Calculated properties

Formula & Space group & Theory & Remark & Result \\
\hline
AgAlTe2 & Pmn21 & r2SCAN and r2SCAN+rVV10 & - & electronic dielectric constant 8.85; ionic permittivity 2.01; refractive index 2.97; birefringence 0.046; R (below Eg) 0.247; electronic polarizability 21.1 Å³ per formula unit \\
half-Heusler LiZnAs & - & DFT (r2SCAN) & - & electronic dielectric constant 10.2; ionic permittivity 5.70; refractive index 3.20; birefringence 0.000; R (below Eg) 0.274; electronic polarizability 9.27 Å³ per formula unit \\
cubic spinel AgIn5S8 & F-43m & hybrid DFT (HSE06) & - & electronic dielectric constant 6.58; refractive index 2.57; birefringence 0.000; R (below Eg) 0.193; electronic polarizability 50.0 Å³ per formula unit \\
CdZnO2 & P3m1 & hybrid DFT (HSE06) & - & electronic dielectric constant 4.31; refractive index 2.08; birefringence 0.062; R (below Eg) 0.122; electronic polarizability 6.97 Å³ per formula unit \\
GeSi & P-6m2 & hybrid DFT (HSE06) & - & electronic dielectric constant 12.2; refractive index 3.49; birefringence 0.163; R (below Eg) 0.308; electronic polarizability 8.03 Å³ per formula unit \\
SrAgBiF6 & P42nm & DFT (r2SCAN) & has imaginary modes & electronic dielectric constant 2.49; refractive index 1.58; birefringence 0.053; R (below Eg) 0.050; electronic polarizability 13.2 Å³ per formula unit; wavenumber of the highest-lying longitudinal polar phonon 458 cm-1 \\
Sr2ScAlSe5 & Cmc21 & hybrid DFT (HSE06) & - & electronic dielectric constant 5.73; refractive index 2.39; birefringence 0.078; R (below Eg) 0.169; electronic polarizability 33.6 Å³ per formula unit \\
AlSiTe & R-3m & r2SCAN and r2SCAN+rVV10 & - & electronic dielectric constant 8.20; ionic permittivity 1.16; refractive index 2.86; birefringence 0.390; R (below Eg) 0.233; electronic polarizability 13.7 Å³ per formula unit \\
Na3Eu(CO3)3 & Ama2 & hybrid DFT (HSE06) & - & electronic dielectric constant 2.50; refractive index 1.58; birefringence 0.057; R (below Eg) 0.051; electronic polarizability 15.6 Å³ per formula unit \\
monoclinic Li3BN2 & - & hybrid DFT (HSE06) & - & electronic dielectric constant 3.49; refractive index 1.87; birefringence 0.150; R (below Eg) 0.092; electronic polarizability 6.03 Å³ per formula unit \\
C2H9FeNO7P2 & P-1 & r2SCAN+U+rVV10 and HSE06 & - & electronic dielectric constant 2.61; ionic permittivity 2.55; refractive index 1.62; birefringence 0.032; R (below Eg) 0.056; electronic polarizability 16.4 Å³ per formula unit \\
Sn2SeS3 & Pm & hybrid DFT (HSE06) & - & electronic dielectric constant 6.95; refractive index 2.64; birefringence 0.496; R (below Eg) 0.202; electronic polarizability 22.8 Å³ per formula unit \\